With r²SCAN on r²SCAN+rVV10 geometries, we obtain for an m-Hf0.5Zr0.5O2 (110) slab in vacuum (P21/c, 8 cation layers) (layered Hf/Zr ordering, 3 adsorbed H2O per face, 38 Å² surface cell) (remark: not checked against measurements) an excess energy over the bulk monoclinic (P21/c) polymorph and free H2O molecules at 0 K of -94.6 meV per cation and a relative energy of the parent bulk polymorph, referenced to bulk monoclinic P21/c of 0.3 meV per cation.
With LDA on r²SCAN+rVV10 geometries, we obtain for a free-standing (-111) film of 5 cation layers cut from monoclinic (P21/c) ZrO2 (with 4 H2O taken up on each face per 44 Å² cell) (remark: not checked against measurements) an excess energy over the bulk monoclinic (P21/c) polymorph and free H2O molecules at 0 K of -222.3 meV per cation.
Calculations on a free-standing (-111) film of 3 cation layers cut from monoclinic (P21/c) HfO2 (with 4 H2O taken up on each face per 44 Å² cell) with r²SCAN+rVV10 (remark: not checked against measurements) yield an excess energy over the bulk monoclinic (P21/c) polymorph and free H2O molecules at 0 K of -180.0 meV per cation.